First-principles data

diamond cubic Si (space group Fd-3m), Au on Si's site next to In on Si's site, charge -1, spin 1/2, about Cs symmetry, nucleus: Si with 3 Si at 2.32 to 2.35 Å and 1 Au at 2.35 Å, 4.13 Å from the atom with the most spin; r²SCAN on HSE06 geometries (remark: rough, as it's sensitive to the k-mesh; the isotropic part lacks core polarization); ²⁹Si a_iso: 25.2 MHz; anisotropic part b of the silicon-29 hyperfine interaction (where A∥ = a + 2b): 1.39 MHz
4H-silicon carbide, Ag atom occupying a Si lattice site, 4H polytype, charge -1, spin 1, on the hexagonal site of Si, about C3v symmetry, nucleus: Si with 4 C at 1.81 to 1.90 Å, 3.31 Å from the atom with the most spin, mean of 3 alike; HSE (remark: the isotropic part lacks core polarization); ²⁹Si a_iso: -4.25 MHz; anisotropic part b of the silicon-29 hyperfine interaction (where A∥ = a + 2b): -0.47 MHz